{"compound": "ScPS4", "space_group": "P-1", "method": "HSE", "computed E_g [eV]": 2.73}
{"compound": "ordered Mg0.5Zn1.5TiO4", "space_group": "Cc", "method": "HSE", "computed E_g [eV]": 3.50}
{"compound": "Na2MgH4", "space_group": "I4/mmm", "method": "DD-r²SCANH", "computed E_g [eV]": 6.12}
{"compound": "CdZnCl4", "space_group": "I-4", "method": "HSE", "computed E_g [eV]": 4.98}
{"compound": "MgBeW2N4", "space_group": "R3m", "method": "B3LYP", "computed E_g [eV]": 0.84}
{"compound": "chalcopyrite AgGaS2", "space_group": "I-42d", "method": "r²SCAN", "computed E_g [eV]": 1.57, "observed": "band gap = 2.7 eV (300 K, thermal gap)"}
{"compound": "Ca2ZnWO6", "space_group": "P21/c", "method": "DD-r²SCANH with spin-orbit coupling", "computed E_g [eV]": 5.34}
{"compound": "Rb2LiIrH6", "space_group": "Fm-3m", "method": "r²SCAN+rVV10", "computed E_g [eV]": 2.59}
{"compound": "TlPbLaF6", "space_group": "P3", "method": "GGA-PBEsol", "computed E_g [eV]": 3.27}
{"compound": "Cs2NiAs2", "space_group": "Cmcm", "method": "HSE", "computed E_g [eV]": 0.00}
{"compound": "La4Mg", "space_group": "I4/m", "method": "r²SCAN", "computed E_g [eV]": 0.00}
{"compound": "NbSeS2", "space_group": "P-1", "method": "G0W0 with spin-orbit coupling", "computed E_g [eV]": 0.99}